crystal & space group & theory & remark & Sc$_4$C$_3$–Sc$_4$Si$_3$ mixing energy (I-43d endmembers as reference) [meV atom⁻¹] \\
\hline
Sc$_8$Si$_5$C & #82 & HSE06 hybrid DFT & doubtful: the cell and its end members may not have kept one structure & 85.23 \\